Formula & System & Theory & Remark & Result \\
\hline
two-atom system of uncharged N and Bi in free space & lowest-lying state found, unrestricted orbitals & scalar-relativistic Hartree-Fock & unlike r2SCAN's & net number of unpaired spins (0.4 Å apart) 0.00; net number of unpaired spins (0.45 Å apart) 0.00; net number of unpaired spins (0.5 Å apart) 0.00 \\
a-Si3N4 with an areal density of 4.3 per nm² for NH2 and 4.3 per nm² for NH & reaction [C11H19O2]* + Ru(tmm)(CO)3 → [C11H19O2]Ru(tmm)(CO)2* + CO (Ru(tmm)(CO)3 = tricarbonyl(trimethylenemethane)ruthenium) at a full inhibitor layer of 2,2,6,6-tetramethyl-3,5-heptanedione (enol) (bound by Hthd + NH2* → C11H19O2* + NH3; 1.7 per nm²), surface cell area 1.16 nm² & HSE06-D3(BJ)//r2SCAN+rVV10 & not checked against measurements; its edge-sharing tetrahedra may be unusually reactive; one patch of a glass that a learned potential made; the slab has a lower form & reaction energy (from the separated reactants to the adsorbed products) 1.64 eV; reaction energy (from the separated reactants to the separated products) 1.65 eV \\
a-In–Ga–Zn–O with cation ratio In:Ga:Zn = 3:1:2 & In atom (bonded to 5 O; 3.68 Å from the defect) at an O vacancy (charge 0; the missing O was bonded to 4 In; nearest metals In at 1.7 Å, In at 2.1 Å, In at 2.2 Å, In at 2.4 Å and Ga at 3.4 Å) & DFT-r2SCAN & not checked against measurements; a learned potential made the glass; includes a lasting rearrangement of the glass; with the core hole its sign may differ & initial-state In 1s binding-energy shift (relative to its element's mean in the defect-free film) -0.02 eV; initial-state In 1s binding-energy shift (relative to the same atom without the defect) -0.27 eV \\
gaseous SbCl2(NCO)⁻ & doublet, anion of: dichloro(isocyanato)antimony & ωB97X-D3(BJ) & - & shortest Sb-Cl distance (center to ligand) 2.559 Å; longest Sb-Cl distance (center to ligand) 2.591 Å; Sb-N distance 2.044 Å; Cl-Sb-Cl angle 175 degrees; smallest Cl-Sb-N angle 87 degrees; largest Cl-Sb-N angle 88 degrees \\
SiMe3(NMe2) adsorbed on bare AlN(10-10) & coverage 1.08 per nm², intact & rev-vdW-DF2//r2SCAN+rVV10 & not checked against measurements; at best metastable, as a reacted form is lower in r2SCAN+rVV10 & adsorption energy (negative if bound) -1.73 eV \\
amorphous HfO2 sandwiched between TaN(001) electrodes with 4.8 additional O atoms/nm² & O atom (bonded to 1 Ta at 1.88 Å and 1 Hf at 2.04 Å with an angle of 109°; 1.8 Å into the amorphous HfO2 from the electrode's outer plane) in a stack & r2SCAN ΔSCF & atoms' shifts narrowly missed their lab check; one small model of the interface; the stack has a lower, rebuilt form; the shift's zero is unsure by a few tenths of an eV & core-level O 1s binding-energy shift (relative to the mean line 3 to 5.5 Å from the metal in the amorphous HfO2) -1.08 eV \\
monoclinic HfO2 (-111) surface after fluorination (18.3 × 10¹⁴ F atoms/cm²) & surface Hf atom (bonded to 3 O and 4 F, and to O of the adsorbate; 2.1 Å below the adsorbate-free surface's top heavy atom) beside intact adsorbed acetic acid, surface concentration Γ = 0.76 nm⁻² & PBEsol ΔSCF on r2SCAN+rVV10 geometries & its lab check passed, but had no case like this; the surface is metastable, as it has a lower form; a bond of the surface opens; less sure for a transition metal in a compound & core-level Hf 4f7/2 binding-energy shift (relative to the substrate's own line) 0.99 eV \\
Si(111), with one H on each top Si atom & band of the Si-H stretch of SiH bonded to three Si (9 modes per cell), 1.2 nm² cell & rev-vdW-DF2 & not checked against measurements & infrared intensity (per cell, field normal to the surface) 140 km/mol \\